ScAgSeTe in R-3m, at 0.5 GPa
functional: PBEsol
theoretical band gap: 0.97 eV

Pd7Zn intermetallic in I4/mmm, #139
functional: PBEsol
volume: 14.4 Å³ per atom

BaPdNiAl intermetallic in R3m, #160
functional: PBEsol
elastic constant C13: 31.46 GPa
elastic constant C33: 88.53 GPa
elastic constant C44: 14.60 GPa
Drude plasma energy (mean over directions): 4.326 eV
Drude plasma energy (in the basal plane): 4.984 eV
resistivity times mean free path, ρλ (mean over directions): 13.95 10⁻¹⁶ Ω m²

rubidium rhodium oxide Rb4RhO4 in C2/m, #12
functional: MACE-MPA-0 (machine-learned potential)
volume: 22.4 Å³ per atom

CaCuGa3 intermetallic in F222, #22
functional: HSE06
density of states within about 0.4 eV of the Fermi level: 0.289 states/eV per atom
highest zone-centre vibration of the computed cell: 244.3 cm⁻¹

lithium oxide LiO in Immm, #71
functional: PBEsol
highest zone-centre vibration of the computed cell: 911.1 cm⁻¹

ordered Rb0.5K0.5Sr0.5Ca0.5Sb in Pmm2, #25
functional: HSE06
theoretical band gap: 1.95 eV

CdSiN2 in I-42d, #122, at 20 GPa
functional: PET-OMat-S (machine-learned potential)
volume: 11.0 Å³ per atom

GaGeTe in C2/m, #12, +1.5% uniaxial strain along [100]
functional: LDA
volume: 26.8 Å³ per atom

tungsten titanium molybdenum silicide W2TiMoSi4 in Pm, #6
functional: PBEsol
volume: 14.0 Å³ per atom

AuCu4InSn2 in Pmm2
functional: LDA
remark: doubtful: the cell and its end members may not have kept one structure
energy of mixing from AuCu4Sn3 and AuCu4In3 in the Pmm2 structure: 4.417 meV/atom

rhombohedral NaN3, started as R3m
functional: optPBE-vdW
energy relative to the R-3m structure: 0.01 meV/atom